Simulation summary

| Crystal | Symmetry | System | Method | Remark | Result |
|---|---|---|---|---|---|
| U2W | I4/mmm | neutral U-on-W antisite, 27-atom cell, W-rich | HSE06 | doubtful: it includes the strain energy of another functional's geometry | ΔE<sub>f</sub> -0.45 eV |
| LaYNi2Ge4 | Amm2 | (110) surface, 7.4 Å film | SevenNet-0 (machine-learned potential) | - | surface formation energy 0.97 J/m^2 |